Computed values

We ran DFT-PBEsol on α-Co$_3$Sn$_2$ and found that its mean atomic volume is 14 Å3/atom.
We ran DFT (r2SCAN) on Sr$_6$CuAg (space group P$\bar{3}$1c) and found that its mean atomic volume is 46 Å3/atom.